Calculations on the aqueous cleavage of the Si-O bond of SiF3-OSiH3 (a cluster model of SiO2) by OH⁻ (4 further explicit waters, etchant at 1 mol/L, associative path) with ωB97M-V/SMD//B3LYP-D4 (remark: this method missed its lab check; no saddle was found, so a constrained structure stands in for it) yield an electronic energy of TS1 (Si–O bond formation and H transfer) relative to the separated reactants of -26.1 kJ/mol.
With ωB97M-V/SMD//B3LYP-D4, we obtain for the breaking of the Si-N bond in a cluster model of SiCN, SiF₃-NHCH₃, on reaction with H₃PO₄ in the aqueous phase (extra explicit waters: 3, etchant: 1 M, mechanism: associative) (remark: this method missed its lab check; no saddle was found, so a constrained structure stands in for it) an electronic energy of transition state 1 (silicon–oxygen bond formation) referenced to the infinitely separated reactants of -23.7 kJ/mol.
With ωB97M-V/SMD//B3LYP-D4, we obtain for the aqueous oxidation of the Si-As bond of SiH2(OH)-AsH2 (a cluster model of arsenic-doped silicon) by H2O2 with HF (1 mol dm⁻³ preassociated etchant, 3 further water molecules treated explicitly, oxidation in more than one elementary step) (remark: this method missed its lab check; no saddle was found, so a constrained structure stands in for it) an electronic energy of TS1 (Si–O bond formation and H transfer) relative to the separated reactants of 42.2 kJ/mol.
Calculations on the wet-etch step in which water, helped by H₃PO₄, breaks the Si-O bond of Si(OH)F₂-OH in aqueous solution (extra explicit waters: 3, etchant: 1 M, mechanism: associative) with ωB97M-V/SMD//B3LYP-D4 (remark: this method missed its lab check) yield an electronic energy of transition state 1 (silicon–oxygen bond formation) referenced to the infinitely separated reactants of -34.2 kJ/mol, an electronic energy of adduct IM1 with respect to the separated reactants of -42.3 kJ/mol, an E_el(TS2, H transfer) − E_el(separated reactants) of -23.7 kJ/mol, a relative electronic energy of TS3 (H transfer, separated reactants set to zero) of -24.4 kJ/mol, an electronic energy change from the isolated reactants to intermediate 3 (adduct) of -46.2 kJ/mol and an electronic energy of TS4 (Si–O bond cleavage) relative to the separated reactants of -21.9 kJ/mol.
Calculations on the aqueous cleavage of the Si-H bond of SiF3-H by water (helped by NH3) (3 further explicit waters, etchant at 1 mol/L, associative path) with ωB97M-V/SMD//B3LYP-D4 (remark: this method missed its lab check; no saddle was found, so a constrained structure stands in for it) yield a TS1 electronic energy relative to infinitely separated reactants (Si-O bond forming, 2 H transfers) of -18.9 kJ/mol.